Computed values

Compound	Space group	Theory	V/N [Å3/atom]
orthorhombic In2GaAl2P5	Imm2, No. 44	PET-OMat-S (machine-learned potential)	22.9